## orthorhombic HgCd2MgTe4 (space group Amm2), neutral Te monovacancy (V_Te) (next to 2 Cd and 2 Mg), 32-atom cell, μ_i = μ_i(pure element)
PET-OMAD-S (machine-learned potential) results
ΔE_f: 2.66 eV

## Sr2Pt4NiGe3 (space group P-4m2), neutral Ge vacancy (4-fold site), 30-atom cell, from the pure elements
HSE06 results
remark: doubtful: it includes the strain energy of another functional's geometry
ΔE_f: 1.93 eV

## Fr2KCdF6 (space group I4/m), neutral F vacancy (site 1 of 2), 30-atom cell, from the pure elements
r²SCAN results
remark: doubtful: a label or description may not fit the structure that was computed
ΔE_f: 0.72 eV

## willemite-II Si3N4 (space group I-43d), neutral N monovacancy (V_N), N-rich limit, 28-atom supercell
PBEsol results
ΔE_f: 5.27 eV

## monoclinic Cu3Pd2 (space group C2/m), neutral O interstitial defect (O_i), Cu-rich limit, 30-atom supercell
SevenNet-l3i5 (machine-learned potential) results
ΔE_f: -0.31 eV

## tetragonal Sn4Au3Ba2Ge (space group P-4m2), neutral Sn monovacancy (V_Sn) (site 2 of 3), 30-atom cell, μ_i = μ_i(pure element)
PBEsol results
ΔE_f: 1.27 eV

## Zn7Se6Te (space group Imm2), neutral Se vacancy (site 2 of 3), 28-atom cell, from the pure elements
HSE06 results
remark: doubtful: it includes the strain energy of another functional's geometry
ΔE_f: 3.59 eV

## monoclinic Al8PAs5Sb2 (space group Pm), neutral As-on-Al antisite defect (As_Al) (site 2 of 8), 48-atom cell, μ_i = μ_i(pure element)
MS-B86bl results
remark: doubtful: it includes the strain energy of another functional's geometry
ΔE_f: 2.46 eV

## rhombohedral Pb2AlNaO6 (space group R3), neutral Na-on-Al antisite defect (Na_Al), 40-atom cell, μ_i = μ_i(pure element)
LDA results
remark: doubtful: it includes the strain energy of another functional's geometry
ΔE_f: 8.69 eV

## CaAsP2 (space group P-1), neutral P vacancy (3-fold site), 32-atom cell, from the pure elements
r²SCAN results
ΔE_f: 1.93 eV

## hexagonal ScSb (space group P6_3/mmc), neutral Sb interstitial (Sb_i), Sb-rich limit, 32-atom supercell
HSE06 results
remark: doubtful: it includes the strain energy of another functional's geometry
ΔE_f: 2.75 eV

## Hf3C2Sb (space group P63/mmc), neutral C interstitial, 36-atom cell, from the pure elements
PET-OMat-S (machine-learned potential) results
ΔE_f: 2.15 eV

## InGa6P2As5 (space group Imm2), neutral As vacancy (site 1 of 5), 28-atom cell, from the pure elements
PBEsol results
ΔE_f: 2.35 eV

## monoclinic RuZrSi (space group Cc), neutral Si monovacancy (V_Si) (next to 3 Ru and 6 Zr), 36-atom cell, μ_i = μ_i(pure element)
r²SCAN results
ΔE_f: 3.89 eV

## orthorhombic Y3AsS2 (space group Immm), neutral S interstitial (S_i), 30-atom cell, μ_i = μ_i(pure element)
PBEsol results
ΔE_f: 1.48 eV

## tetragonal Ga3CuBa (space group I4mm), neutral H interstitial defect (H_i), 25-atom cell, μ_i = μ_i(pure element)
MACE-MPA-0 (machine-learned potential) results
ΔE_f: -0.14 eV

## tetragonal Nb2Te (space group P4/nmm), neutral Nb-on-Te antisite defect (Nb_Te), Te-rich limit, 24-atom supercell
HSE06+D3(BJ) results
remark: doubtful: it includes the strain energy of another functional's geometry
ΔE_f: 3.60 eV

## hexagonal Ga2Ti6C (space group P-62m), neutral C-on-Ga antisite defect (C_Ga), 27-atom cell, μ_i = μ_i(pure element)
HSE06 results
remark: doubtful: it includes the strain energy of another functional's geometry
ΔE_f: 1.63 eV

## RuCu5 (space group C2/m), neutral C interstitial, 30-atom cell, Ru-rich
vdW-DF3-opt1 results
remark: doubtful: it includes the strain energy of another functional's geometry
ΔE_f: 1.34 eV

## InAl2AsSb2 (space group P1), neutral Sb vacancy (next to 1 Al and 3 In), 48-atom cell, from the pure elements
LDA results
remark: doubtful: it includes the strain energy of another functional's geometry
ΔE_f: 2.04 eV

## trigonal AlGa3N3P (space group P3m1), neutral Al-on-Ga antisite defect (Al_Ga) (site 2 of 6), 48-atom cell, μ_i = μ_i(pure element)
mBEEF results
remark: doubtful: it includes the strain energy of another functional's geometry
ΔE_f: -1.00 eV

## triclinic Ga2Mg3Ba (space group P-1), neutral Mg monovacancy (V_Mg) (next to 3 Ga and 6 Mg), 36-atom cell, μ_i = μ_i(pure element)
PET-MAD-S 1.6 (machine-learned potential) results
ΔE_f: 1.13 eV

## ScZn2SbO6 (space group R3), neutral O interstitial, 40-atom cell, from the pure elements
vdW-DF-cx results
remark: doubtful: it includes the strain energy of another functional's geometry
ΔE_f: 1.66 eV

## TaTi3C4 (space group Cmmm), neutral Ta vacancy, 48-atom cell, from the pure elements
HSE06 results
remark: doubtful: it includes the strain energy of another functional's geometry
ΔE_f: 8.65 eV